Task: estimate the DD-r2SCAN result for As on Si's site next to C on O's site in alpha-quartz SiO2 (P3221) (net spin 0 μB at charge +1 and 1 μB at charge 0) (remark: it has rearranged away from the named sites; the same atoms are lower as another defect; such barriers missed their lab check, and real ones can be far lower).
Answer: classical activation energy for hole capture at charge 0, from the CC diagram 1.82 eV and Marcus barrier for hole capture in charge state 0 1.41 eV

Task: estimate the DD-r2SCAN result for Ir on Ti's site in rutile TiO2 (P42/mnm) (net spin 2 μB at charge +1 and 1 μB at charge 0) (remark: depends on the cell's size; the host also self-traps holes; such barriers missed their lab check, and real ones can be far lower).
Answer: classical activation energy for hole capture at charge 0, from the CC diagram 0.30 eV and Marcus barrier for hole capture in charge state 0 0.30 eV

Q: What does r²SCAN give for the C–N complex (C_i–N_i) in silicon (net spin moment: 1 μB for charge 0, 0 μB for charge -1) (remark: such barriers missed their lab check, and real ones can be far lower)?
A: The classical electron capture barrier at charge 0 from the configuration coordinate diagram is 0.03 eV, the Eb (Marcus), electron capture, q = 0 is 0.03 eV and the Marcus barrier for hole capture in charge state -1 is 1.04 eV.